Calculated properties

InGaZnO4 (P2/m), Li on Zn's site next to N on O's site, Ga and Zn ordered in rows, charge +1, spin 1/2, on the O site with 2 Ga and 2 Zn at a mean 2.03 Å, about C1 symmetry, nucleus: O with 2 Ga at 1.89 to 1.90 Å, 1 Li at 2.00 Å and 1 Zn at 2.21 Å, 3.35 Å from the atom with the most spin by DFT-HSE06 (remark: this charge is never the stable one) -> ¹⁷O isotropic hyperfine coupling constant -6.27 MHz, A_dip(¹⁷O) (A∥ = A_iso + 2A_dip) -2.58 MHz, ¹⁷O quadrupolar coupling constant CQ 4.49 MHz, η 0.77, local spin population from Voronoi analysis 0.014 electrons, site-projected net spin of s character (PAW sphere) 0.001 electrons
sphalerite zinc telluride, Na_i by DFT-HSE06 (remark: a lower state may be missing; this method missed its lab check) -> maximum stable charge state 1 e, minimum stable charge state 0.00 e
NH3 on β-Si3N4(0001) with surface coverages of 6.0 NH2/nm² and 6.0 NH/nm², molecularly adsorbed at 0.67 per nm² by r²SCAN+rVV10 -> deformation energy of the surface 0.19 eV, adsorbate distortion energy 0.00 eV, interaction energy between the distorted adsorbate and distorted surface -0.49 eV, nonlocal dispersion component of E_ads -0.12 eV, change in zero-point vibrational energy on adsorption 0.08 eV, top harmonic vibrational wavenumber of the adsorbate 3564 cm^-1
bare MgO(100), surface Mg atom (bonded to 5 O, and to F of the adsorbate; 0.2 Å above the adsorbate-free surface's top heavy atom) beside reacted HF (split into F (on Mg) and H (on O)), coverage 0.71 per nm² by r²SCAN ΔSCF on r²SCAN+rVV10 geometries (remark: its lab check passed, but had no case like this; its calibration, in a metal, may not carry over; other products may be lower) -> Mg 2p3/2 core ionization energy (relative to the vacuum level of the surface with no adsorbate, calibrated using one experimental peak) 53.75 eV
amorphous hydrogenated silicon nitride (SiN:H) with 20 atomic percent hydrogen (simulation cell Si44N62H26), one Ne atom, bottleneck of one cell, ring atoms: 8 Si and 8 N, center to nearest atom of unperturbed glass: 1.87 Å, shortest contact: 2.12 Å for Ne–H by rev-vdW-DF2 on r²SCAN+rVV10 geometries (remark: not checked against measurements; the glass is a bond-switching model; the barrier is only a lower bound for its path; the top is approximate, as no saddle converged) -> bottleneck energy of the easiest permeation path through the glass, relative to the permeant in vacuum 1.28 eV, diffusion energy barrier ΔE_diff (top of the easiest pathway through the glass, with the lowest-energy site as zero) 1.16 eV
H adatom on Mo(110) precovered with 7.1 CH3 per nm², 1.12 nm² surface supercell by rev-vdW-DF2 (remark: this method missed its lab check on clean surfaces) -> formation energy referenced to gas-phase H2 -0.58 eV, adsorption energy penalty vs. the clean surface (positive = weaker binding) 0.12 eV
Si(111), with one CH3 on each top Si atom, etch step (*Si)3Si(CH3) + HCl(g) → (*Si)2SiCl(CH3) + *SiH (HCl breaking the Si-Si back bond), 1.15 nm² cell by HSE06-D3(BJ)//r²SCAN+rVV10 (remark: r2SCAN+rVV10 missed its lab check on barriers) -> energy barrier from the adsorbed reactants to the transition state 2.25 eV, transition-state energy minus the sum of the isolated reactant energies 2.10 eV, ΔE‡_rev 1.11 eV
amorphous InGaO_x (In/Ga = 1/5), O atom (neighbours Ga at 1.84 Å (which has 4 O), Ga at 1.84 Å (3 O), In at 2.19 Å (6 O); 2.59 Å from the defect) at an O vacancy (charge +1; the missing O was bonded to 3 Ga; nearest metals Ga at 1.7 Å, Ga at 1.8 Å, Ga at 2.3 Å, Ga at 2.7 Å and Ga at 3.4 Å) by DFT-r2SCAN (remark: a learned potential made the glass; the structure isn't a minimum in HSE06; this form is never the stable one in HSE06) -> spin-up minus spin-down s-electron count in the atomic PAW sphere 0.006 electrons, p-orbital spin population in the atom's PAW sphere 0.059 electrons
monoclinic WO3 (tungsten trioxide) (P21/c, monoclinic), Cu_i by DD-RSH-CAM (remark: a lower state may be missing; this method missed its lab check on levels) -> zero-phonon line for electron capture in charge state +3 2.72 eV, relaxation energy for electron capture in charge state +3 1.37 eV, peak emission energy Eem for electron capture at charge +3 (if radiative) 1.36 eV, emission bandwidth at 300 K for electron capture by a center of charge +3 0.83 eV
gas-phase ion-pair formation e⁻ + SiF3(OtBu) → SiF2(OtBu)⁺ + F⁻ + e⁻ by ωB97M-V//ωB97X-D3(BJ) (remark: not checked against measurements) -> 0 K thermochemical threshold energy 11.06 eV
amorphous 2:1:2 indium-gallium-zinc oxide, In atom (neighbours O at 2.03, 2.04, 2.10, 2.22 and 2.53 Å; nearest metal Zn at 3.04 Å; 2.27 Å from the defect) at an O vacancy (charge +2; the missing O was bonded to 2 In and 2 Zn; nearest metals Zn at 1.8 Å, In at 2.3 Å, Zn at 2.9 Å, In at 2.9 Å and Zn at 3.2 Å) by DFT-r2SCAN (remark: such values missed their lab check, which had only other elements; a learned potential made the glass) -> C_Q(¹¹⁵In) -377 MHz, quadrupole asymmetry parameter η 0.55
CH2C adsorbed on CoSi2(110) exposing both Co and Si atoms by RPBE//rev-vdW-DF2 (remark: the same calculation in rev-vdW-DF2 missed its lab check) -> E_form using CH4 gas and H2 gas as references 3.06 eV
MnP-type nickel monosilicide, Zn–vacancy pair moving on the Ni sublattice, path: the lowest for long-range travel along one line by RPBE (remark: a rival form or path lies close; not checked against measurements) -> ΔP_min, lowest principal value of the transition-state elastic dipole tensor less the orientational average of the ground-state one (P > 0 for expansion) 2.1 eV, intermediate principal value of the saddle-point elastic dipole tensor relative to the orientation-averaged ground state (positive = expansive) 5.5 eV, highest principal value of the activation elastic dipole tensor (saddle point minus orientation-averaged ground state, positive for expansion) 15.6 eV
V_O defect in amorphous In-Zn oxide, In/Zn = 1/5 by DFT-HSE06 (remark: a learned potential made the glass; not checked against measurements) -> inter-site standard deviation of the lowest single-step vacancy migration energy, charge +2 0.36 eV
dissociation of adsorbed SiIOC(CH3)(CHC(CH3)(O)) into adsorbed acetylacetonate (acac) and adsorbed SiI on the Co/Si-terminated (100) surface of CoSi, acac: acetylacetonate by optB88-vdW//rev-vdW-DF2 (remark: not checked against measurements; close to its periodic image, so may depend on the cell's size) -> reaction energy at infinite separation of the adsorbed species 0.26 eV
electron-attachment-induced NSi2H6 loss from gas-phase GaCl2(NSi2H6) giving GaCl2⁻ by CCSD(T)//ωB97X-D3(BJ) (remark: not checked against measurements) -> 0 K thermochemical threshold energy 1.01 eV
SiO2 layer on Si0.75Ge0.25(001) strained to match silicon in-plane, Si dangling bond (backed by two Si and one Ge, a model of the Pb1 centre) near the interface, 1.0 Å into the Si0.75Ge0.25 from interface 1, total charge +1, reaction: Si-H + H on an anion → bare Si + H2 by HISS (remark: one path at one site in one model; the H2 is bound to the site; the reactants have a lower arrangement; the same calculation in HSE06 missed its lab check) -> barrier for the forward reaction 0.38 eV, energy difference between final and initial states, E_f − Ei 0.22 eV
the reaction SiCl2OH* → SiCl2* + OH* on Mo/Si-terminated tetragonal MoSi2(110) by harmonic transition-state theory on RPBE//rev-vdW-DF2 -> log₁₀ of the forward rate constant kf (s⁻¹) at 200 °C 7.1, log₁₀ of the forward rate constant kf (s⁻¹) at 300 °C 8.0, log₁₀ of the forward rate constant kf (s⁻¹) at 400 °C 8.6, log10 of the reverse reaction rate per site in s⁻¹ at unit coverages and 300 °C 11.3
gaseous SeOCl2, name: dichlorooxoselenium by PBE0-D3(BJ)//ωB97X-D3(BJ) (remark: not checked against measurements) -> vertical IE 10.96 eV, first adiabatic ionization energy 10.71 eV, vertical electron affinity EA_v 0.98 eV, vertical detachment energy of the anion 4.39 eV
gaseous HfF4(OH2), name: aquatetrafluorohafnium by binary-encounter-Bethe (BEB) theory on Hartree-Fock orbitals with an ωB97M-V threshold (remark: not checked against measurements; its ionization threshold is unsure; Hartree-Fock's electronic state may differ from DFT's) -> total electron ionization cross section at 200 eV 8.31 Å², total electron ionization cross section at 500 eV 5.55 Å², total electron ionization cross section at 1000 eV 3.55 Å²
reaction AlH3(N(CH3)3)* → AlH2(N(CH3)3)* + H* on Al/Ni-terminated NiAl(110) precovered with 12.8 Al per nm², 0.94 nm² surface supercell by RPBE//rev-vdW-DF2 -> activation barrier relative to the adsorbed reactant 0.25 eV, transition-state energy relative to the gas-phase reactant -0.16 eV, transition-state energy relative to that on the clean surface, both referenced to the gas phase 0.79 eV
0.25 ML O(hcp)/Ru(0001)-(2×2), C atom (bonded to 3 H and N; C-N 1.42 Å; one of 2 alike) of intact adsorbed HfCp(NMe2)3, coverage 0.99 × 10¹⁴ cm⁻² by RPBE ΔSCF on r²SCAN+rVV10 geometries (remark: not checked against measurements) -> ΔBE(C 1s) vs. C bonded to 3 H and N in HfCp(NMe2)3(g) (adsorbate-free surface work function added) -0.66 eV
tetragonal CaPb (P4/mmm, tetragonal), r2SCAN-optimized geometry by DFT-HSE06 (remark: the lattice has imaginary phonons at 295 K in one or more functionals) -> ⟨vF⟩ 13.6 ×10⁵ m/s
an isolated pair of neutral Cl and Mo atoms, lowest electronic state found, relative to the separate atoms by scalar-relativistic CCSD(T) (remark: not checked against measurements) -> energy relative to the separated atoms at R = 0.7 Å 467.7 eV, energy relative to the separated atoms at R = 0.8 Å 294.7 eV, energy relative to the separated atoms at R = 0.9 Å 184.8 eV, energy relative to the separated atoms at R = 1 Å 115.9 eV, energy relative to the separated atoms at R = 1.1 Å 74.52 eV, energy relative to the separated atoms at R = 1.2 Å 47.90 eV